Computed values

Task: estimate the r²SCAN result for rhombohedral KLuS2 in R-3m, rhombohedral (-1.5% (10-10) biaxial strain).
Answer: softest optical mode frequency at q = 0 (negative if unstable) 106.3 1/cm, mean clamped-ion dielectric constant 4.590 and n_∞ (orientational average) 2.142

Q: What does PBE give for hexagonal CoCu in P-6m2, hexagonal?
A: The net magnetic moment μ is 0.81 Bohr magnetons per atom.

Task: estimate the PBE+U result for monoclinic CrO6S2 in P2_1/c, monoclinic.
Answer: unit-cell edge length a 5.110 angstrom, b-axis length 6.904 angstrom, cell length c 9.051 angstrom and β (conventional cell) 124.3 deg

Q: What does PBEsol give for InAlAsSb in Pmm2?
A: The cell volume per atom is 28.5 Å³ per atom.

Task: estimate the PBEsol result for hexagonal FScSe3Zn2 in P-6m2, hexagonal.
Answer: volumetric mass density 5.997 g/cc, mean nearest-neighbour (NN) spacing 2.482 angstrom, unit-cell edge length a 3.729 angstrom, cell length c 9.926 angstrom and average first-shell bond length around the Se site 2.769 angstrom

Task: estimate the vdW-DF2 result for tetragonal InLiO2 in P4/mmm, tetragonal.
Answer: average DOS within approximately ±0.2 eV of the Fermi level 0.197 states/eV per atom, ⟨v_F⟩ 2.140 10⁵ m/s, elastic stiffness coefficient c11 203.2 GPa, elastic stiffness coefficient c12 106.3 GPa, elastic stiffness coefficient c13 6.70 GPa and elastic stiffness coefficient c33 249.7 GPa

Q: What does PBE give for hexagonal CdS in P6_3mc, hexagonal (1 GPa) (remark: doubtful)?
A: The mean clamped-ion dielectric constant is 6.231 and the n_∞ (orientational average) is 2.496.
In the lab, CdS (wurtzite, P63mc) at ambient pressure shows an electronic permittivity of 5.31 and a refractive index of 2.529.

Q: What does PET-OMat-S (machine-learned potential) give for HfTaFe4 in P63mc?
A: The incompressibility is 110 GPa.

Q: What does LDA (VWN) give for Fe3MnPtNi in P4mm (remark: doubtful)?
A: The average DOS within approximately ±0.2 eV of the Fermi level is 0.965 states/eV per atom, the DOS spin polarization near E_F is -1.98 % and the maximum site-projected spin moment is 2.565 μ_B.

Task: estimate the PET-MAD-S 1.6 (machine-learned potential) result for monoclinic Au2CuSn in P2_1/m, monoclinic.
Answer: incompressibility 93 GPa

Q: What does PET-OMat-S (machine-learned potential) give for monoclinic B4Ta3V in Pm, monoclinic?
A: The softest optical mode frequency at q = 0 (negative if unstable) is 155.4 1/cm.

Q: What does PBEsol give for trigonal Cd2IP in P3m1, trigonal?
A: The elastic stiffness coefficient c44 is 2.18 GPa and the Poisson's ratio from the Hill-averaged bulk and shear moduli is 0.373.

Q: What does PBE give for B1 NY (-4.5% strain applied along the [110] axis)?
A: The E_strained − E_unstrained is 30.26 meV atom⁻¹ and the uniaxial stress (tension positive) is -14.66 GPa.

Q: What does PBEsol give for tetragonal O3W in P4/nmm, tetragonal (-1% (001) biaxial strain)?
A: The softest optical mode frequency at q = 0 (negative if unstable) is -104.7 1/cm.

Q: What does LDA give for Y3BiO4Se2 in Amm2 (-1% biaxial strain in the (010) plane)?
A: The cell volume per atom is 16.7 Å³ per atom.

Task: estimate the PBE result for TaNbB2 in Amm2.
Answer: average DOS within approximately ±0.2 eV of the Fermi level 0.219 states/eV per atom and ⟨v_F⟩ 6.087 10⁵ m/s

Q: What does PBE+D4 give for tetragonal AsBaFZn in P4/nmm, tetragonal?
A: The calculated band-gap energy is 0.33 eV.

Q: What does HSE06 give for orthorhombic AsFeLiO4 in Pnma, orthorhombic (in the LiFePO4 lattice)?
A: The net magnetic moment μ is 0.57 Bohr magnetons per atom.

Q: What does WC give for FePtPdNi in Pmm2?
A: The average DOS within approximately ±0.4 eV of the Fermi level is 0.962 states/eV per atom, the DOS spin polarization near E_F is -51.17 % and the maximum site-projected spin moment is 3.177 μ_B.

Q: What does PBEsol give for rhombohedral AgLiO6Ta2 in R3, rhombohedral?
A: The calculated direct gap E_g,dir is 2.358 eV.

Q: What does PBE give for a sheet of TaWSe4 (+1% uniaxial strain in its plane, at right angles to a shortest lattice vector)?
A: The in-plane transverse strain is -0.214 %.

Q: What does WC give for cubic Ga3Lu in Pm-3m, cubic?
A: The average DOS within approximately ±0.2 eV of the Fermi level is 0.378 states/eV per atom and the ⟨v_F⟩ is 7.937 10⁵ m/s.

Task: estimate the EAM (force field) result for hcp Ru in P63/mmc (+2.25% shear strain between [0001] and [1-100]).
Answer: softest optical mode frequency at q = 0 (negative if unstable) 156.6 1/cm

Q: What does PBEsol give for orthorhombic AgCs2S4Ta in Fddd, orthorhombic (+3% strain applied along the [001] axis)?
A: The largest Ta–ligand distance in the first coordination shell is 2.290 angstrom and the ⟨ε_⊥⟩ is -0.633 %.